Calculated properties

Co4Rh (space group I4/m) by GGA-PBEsol => length of lattice vector a 5.616 Å, lattice constant c 3.547 Å, density 10.05 g cm⁻³, mean NN distance 2.454 Å, shortest bond length from Rh to its first coordination sphere 2.516 Å, first-shell Rh bond distance (max.) 2.526 Å
Sc2Rh4SnGe (space group P4/nmm) by LDA (remark: doubtful) => N(E) within ~0.4 eV of EF 0.349 states/eV per atom